crystal  symmetry  functional  result  experimental value
cubic BiAuCs$_{6}$F  F$\bar{4}$3m, No. 216  r2SCAN  ρ 4.64 g/cm³; energy above the lowest-energy combination of other phases 78 meV atom⁻¹; E$_{coh}$ 2.05 eV per atom  -
orthorhombic Cu$_{5}$LuS$_{4}$  Pmn2$_{1}$, No. 31  r2SCAN  ρ 5.95 g/cm³; E$_{coh}$ 4.27 eV per atom  Cu5LuS4 (hexagonal Cu5RTe4 type): density = 5.6 g/cm³ (X-ray density)